Simulation summary

interstitial C near the interface of SiO2 on the polar faces of 4H-SiC, 0.6 Å into the amorphous SiO2 from interface 2, the C face, (000-1), of 4H-SiC against SiO2, bonded to 1 C + 2 O at charge +2, bonded to 1 C + 1 H + 1 O + 1 Si at charge -2 by TASK (remark: one site in one model; includes a wider rearrangement of the stack; the same calculation in HSE06 missed its lab check) → (+2/0) charge transition level above the VBM of 4H-SiC 0.00 eV
interstitial H near the interface of Al2O3 on 4H-SiC(0001), 4.9 Å into the amorphous Al2O3 from interface 1, the Si face, (0001), of 4H-SiC against Al2O3, bonded to 1 O at charge +1, bonded to 2 Al at charge -1 by r2SCAN (remark: one site in one model; one charge is only metastable; the same calculation in HSE06 missed its lab check) → (+1/0) charge transition level above the VBM of 4H-SiC 2.98 eV